Simulation summary

Crystal; Space group; Functional; Remark; Formation energy per atom [eV atom⁻¹]
Lu4C3; I-43d, #220; PBEsol; -; -0.39
ordered Cd0.2Zn0.8O; I-4, #82; PBEsol; -; -1.36
SrCaMgPBi; Cmc21, #36; r2SCAN; -; -1.09
Ca2Cu3Zn; P63/mmc, #194; WC; doubtful: it includes the strain energy of another functional's geometry; -0.14
Fe6CoPt2Ni; P4mm, #99; r2SCAN; -; -0.18
Ti2V4Pd3; Fmm2, #42; r2SCAN+SOC; doubtful: it includes the strain energy of another functional's geometry; -0.15
Sc5CN4; I4/m, #87; r2SCAN; -; -1.79
HfZr2N; R-3m, #166; PBEsol; -; -0.95